Simulation summary

When Al2CS (R3m) is calculated with SevenNet-0 (machine-learned potential), the formation energy from the elements is -0.48 eV per atom.